When Fe3 Sc1 Ti2(101) (space group P4/mmm) (t_film = 11.2 Å) is calculated with optPBE-vdW (remark: doubtful), the work function is 3.87 eV.

When Al3 Ga2 Ir1 Sc3(10-10) (space group P-62m) (t_film = 11.5 Å) is calculated with GGA-PBEsol, the work function is 3.63 eV.

We ran LDA on Cd1 Pb2 S3(100) (space group Imm2) (t_film = 6.3 Å) and found that its work function is 4.61 eV.

We ran r2SCAN+SOC on Ir2 Pt1(100) (space group I4/mmm) (t_film = 9.6 Å) and found that its work function is 5.02 eV.

We ran r²SCAN on C1 Si4(110) (space group I41/amd) (t_film = 9.9 Å) and found that its work function is 4.54 eV.

When pyrite-type GeN2(110) (space group Pa-3) (t_film = 5.0 Å) is calculated with r²SCAN, the work function is 5.16 eV.

We ran GGA-PBEsol on As2 Ca1 Co2(100) (space group P4/nmm) (t_film = 4.0 Å) and found that its work function is 3.78 eV.

When Ag1 Ba1 Zn2(11-20) (space group R3m) (t_film = 4.5 Å) is calculated with r²SCAN, the work function is 2.81 eV.

When Se3 Ta2(010) (space group P21/m) (t_film = 8.4 Å) is calculated with r²SCAN, the work function is 4.54 eV.

When the (11-20) surface of YNi2CuGa4 (space group R-3m) (8.1 Å film) is calculated with LDA, the work function is 4.45 eV.

We ran r²SCAN on Bi2 S1 Y3(10-10) (space group P-3m1) (t_film = 14.6 Å) and found that its work function is 3.35 eV.

When a (100) film of MgHfBi (about 11 Å thick ({110} on the underlying tetragonal axes), with Hg for the outermost Mg) is calculated with LDA, the work function is 3.98 eV.

When inverse Heusler Fe2CoSi(110) (space group F-43m) (t_film = 5.9 Å) is calculated with r2SCAN+rVV10, the work function is 4.88 eV.

We ran r²SCAN on the (100) surface of ScAlGe (space group P4/nmm) (7.7 Å film) and found that its work function is 3.81 eV.

When Cr8 V1(100) (space group I4/mmm) (t_film = 12.7 Å) is calculated with r2SCAN+rVV10 (remark: doubtful: a missing or small moment may come from starting with too little spin, or none), the work function is 4.43 eV.

When the (0001) surface of CaAu3Zn3 (space group P63/m) (10.5 Å film) is calculated with HSE12, the work function is 3.19 eV.

We ran GGA-PBEsol on Pb3 Yb1(111) (space group Pm-3m) (t_film = 5.6 Å) and found that its work function is 3.57 eV.

We ran HISS on Mo1 Ta5(110) (space group P4/mmm) (t_film = 6.9 Å) and found that its work function is 4.97 eV.

We ran LDA on Cd2 Mg1 S1 Se2(11-20) (space group P3m1) (t_film = 9.7 Å) and found that its work function is 5.20 eV.

When H incorporated on the O sublattice (H_O) (3-fold site) in a sheet of O3 Pd1 Se1 (1 of 18 replaced) is calculated with GGA-PBEsol (remark: doubtful), the work function is 4.91 eV.

We ran GGA-PBEsol on the (100) surface of CaPd2GaGe (space group P4/nmm) (4.2 Å film) and found that its work function is 3.74 eV.

We ran HSE03 on Nb5 Se4(110) (space group I4/m) (t_film = 13.9 Å) and found that its work function is 3.75 eV.

When the (001) surface of Cu2RhSe4 (space group P2/m) (5.7 Å film) is calculated with r²SCAN, the work function is 5.24 eV.

When Heusler HfPd2Al(110) (t_film = 4.5 Å) is calculated with r²SCAN, the work function is 4.09 eV.